Computed values

LiGeBiSe3 in Cm
functional: PET-MAD-S 1.6 (machine-learned potential)
energy relative to the P3m1 ordering with 33% unlike pairs: 12.04 meV atom⁻¹